Computed values

At the r2SCAN level, monoclinic (P21/c) ZrO2 with Ge on 6.25% of the cation sites and uncompensated vacancies on 3.12% of the O sites (stress-free, one quasi-random Zr30Ge2O62 cell) (remark: not checked against measurements) shows a smallest pseudocubic lattice constant of 5.155 Å, an intermediate pseudocubic lattice parameter of 5.211 Å and a longest pseudocubic lattice parameter of 5.348 Å.